{"formula": "In3 S4 Sb1", "sg": "I-42d", "xc": "r2SCAN+rVV10", "mass density [g/cc]": 4.87, "signed distance to the hull of all other phases (positive above) [meV/atom]": 80, "atomization energy per atom [eV/atom]": 3.47}
{"formula": "Ge1 V8 W1 (001) surface", "sg": "I4_1/a", "xc": "r2SCAN meta-GGA", "surface formation energy [J/m²]": 2.74}
{"formula": "Ba5 Ge1 N2", "sg": "Pbam", "xc": "r2SCAN meta-GGA", "mean atomic volume [Å^3/atom]": 33.0}
{"formula": "Ni2BeB3", "sg": "P63/mmc", "xc": "r2SCAN meta-GGA", "E_form [eV/atom]": 0.04}
{"formula": "Mn4 Nb1 W1 (10-10) surface", "sg": "P6_3mc", "xc": "r2SCAN meta-GGA", "work function φ [eV]": 4.06}
{"formula": "Nd1 O6 Sc2 Y1", "sg": "Pm", "xc": "r2SCAN meta-GGA", "E_form [eV/atom]": -3.74}
{"formula": "O4 Ru1 Si1", "sg": "P1", "xc": "r2SCAN meta-GGA", "maximum on-site magnetic moment [μB]": 1.04, "saturation magnetisation μ_0M_s [T]": 0.00, "absolute DOS spin polarization at E_F [%]": 0.00}
{"formula": "Li5BiO", "sg": "P21/c", "xc": "r2SCAN meta-GGA", "mean atomic volume [Å^3/atom]": 15.3}
{"formula": "VMoF7", "sg": "Imma", "xc": "r2SCAN+U", "compression modulus [GPa]": 27}
{"formula": "Bi3NiO6", "sg": "P1", "xc": "r2SCAN+U+rVV10", "calculated minimum direct energy gap [eV]": 1.62}
{"formula": "In1 Nb1 Ti1 V1", "sg": "F-43m", "xc": "r2SCAN meta-GGA", "maximum on-site magnetic moment [μB]": 2.31, "saturation magnetisation μ_0M_s [T]": 0.17, "absolute DOS spin polarization at E_F [%]": 100}
{"formula": "As2 C1 Ca5", "sg": "P-1", "xc": "r2SCAN+rVV10", "E_form [eV/atom]": -0.88}
{"formula": "Co4Al3Ge", "sg": "Im-3m", "xc": "r2SCAN meta-GGA", "E_form [eV/atom]": -0.41}
{"formula": "Sn4C", "sg": "Pmma", "xc": "r2SCAN meta-GGA", "calculated electronic band gap [eV]": 0.00}
{"formula": "Cr4 P3 Sb2", "sg": "C2/m", "xc": "r2SCAN+rVV10", "remark": "the magnetic order is undecided", "net magnetization [μB per atom]": 0.64}
{"formula": "Li1 Mn2 Si1", "sg": "Fm-3m", "xc": "r2SCAN meta-GGA", "modulus of rigidity (G) [GPa]": 60, "Young's modulus [GPa]": 141}
{"formula": "As2 Ru3", "sg": "P-1", "xc": "r2SCAN+rVV10", "mean atomic volume [Å^3/atom]": 15.6}
{"formula": "Cr1 Cu1 O4 Ti1", "sg": "C2/m", "xc": "r2SCAN+U", "mean atomic volume [Å^3/atom]": 12.0}
{"formula": "Mn8 Sn5 Ti7 (211) surface", "sg": "I4/m", "xc": "r2SCAN meta-GGA", "surface formation energy [J/m²]": 1.53}
{"formula": "F31 Fe9", "sg": "R3", "xc": "r2SCAN+U", "mean atomic volume [Å^3/atom]": 13.3}
{"formula": "K1 Mo2 Na1 O6 (113) surface", "sg": "P4/mmm", "xc": "r2SCAN meta-GGA", "surface formation energy [J/m²]": 1.27}
{"formula": "Ge2 Mo1 N4", "sg": "P2_1/m", "xc": "r2SCAN meta-GGA", "mass density [g/cc]": 5.44, "signed distance to the hull of all other phases (positive above) [meV/atom]": 228, "atomization energy per atom [eV/atom]": 4.72}
{"formula": "Co2FeRuS5", "sg": "R3m", "case": "no spin", "xc": "r2SCAN+rVV10", "mean atomic volume [Å^3/atom]": 14.7}
{"formula": "aluminum sulfide", "sg": "Cc", "xc": "r2SCAN meta-GGA", "mass density [g/cc]": 2.28, "signed distance to the hull of all other phases (positive above) [meV/atom]": -67, "atomization energy per atom [eV/atom]": 4.45, "measured": "Al2S3 (P61): cohesive energy = 4.59 eV per atom (heats of formation); Al2S3 (wurtzite): density = 2550 kg/m³"}
{"formula": "Ba1 Cu1 Nb1 S4", "sg": "I-4", "xc": "HSE06 hybrid DFT", "calculated minimum direct energy gap [eV]": 3.04}
{"formula": "copper(I) sulfate", "sg": "Fddd", "xc": "r2SCAN+rVV10", "mean atomic volume [Å^3/atom]": 12.1}
{"formula": "chalcopyrite zinc germanium arsenide (110) surface", "xc": "r2SCAN+rVV10", "surface formation energy [J/m²]": 0.85}
{"formula": "Al2 Mg1 Se4", "sg": "R-3m", "xc": "r2SCAN meta-GGA", "mean atomic volume [Å^3/atom]": 24.6}
{"formula": "SrPdIn4", "sg": "Cmcm", "xc": "r2SCAN meta-GGA", "mean atomic volume [Å^3/atom]": 24.7}
{"formula": "Mo2 Ni1 O7", "sg": "C2", "xc": "r2SCAN+U+rVV10", "E_form [eV/atom]": -1.69}
{"formula": "Mg3 Mo1 N4 (10-12) surface", "sg": "P-6m2", "xc": "r2SCAN meta-GGA", "remark": "may be polar", "surface formation energy [J/m²]": 1.33}
{"formula": "Hf1 O4 Rh1", "sg": "P2_1/m", "xc": "r2SCAN meta-GGA", "maximum on-site magnetic moment [μB]": 0.46, "saturation magnetisation μ_0M_s [T]": 0.00, "min(E_non-FM) − E_FM [meV per magnetic atom]": -2.5}